Calculated properties

Formula  Space group  System  Method  Result
Sc2MoSi5 (scandium molybdenum silicide)  I4mm  -  r²SCAN  N(E) within ~0.2 eV of EF 0.508 states/eV per atom
Sr-Ca-Pt-Cd compound SrCaPt2Cd  Imm2  -  SCAN+rVV10  N(E) within ~0.2 eV of EF 0.417 states/eV per atom
PtNi2Si4 (platinum nickel silicide)  R-3m  under 6 GPa  r²SCAN  N(E) within ~0.2 eV of EF 0.247 states/eV per atom
rhombohedral Bi  -  uniaxially strained by +3% along [1-100]  HSE  N(E) within ~0.2 eV of EF 0.048 states/eV per atom; energy relative to the unstrained structure 4.927 meV per atom; uniaxial stress (tension positive) 1.488 GPa
IrGe  P213  -  rMS-RPBEl  N(E) within ~0.2 eV of EF 0.168 states/eV per atom
Hf3Ir2Cu  P4/mmm  -  optB86b-vdW  N(E) within ~0.2 eV of EF 0.638 states/eV per atom
Zr3O  P6322  -  WC  N(E) within ~0.2 eV of EF 0.728 states/eV per atom
LaRu2SiAs  I4mm  biaxially strained by +0.5% in the (001) plane  HISS  N(E) within ~0.2 eV of EF 0.305 states/eV per atom; energy relative to the unstrained structure 0.967 meV per atom; half-trace of the in-plane stress tensor (compression negative) 1.768 GPa